Computed values

Crystal & Symmetry & System & Functional & Energy relative to the Immm order with 48% unlike pairs [meV/atom] \\
\hline
Pb₅Sn₂Te₇ & #71 & Immm ordering, 29% unlike pairs & DFT-PBEsol & -0.224 \\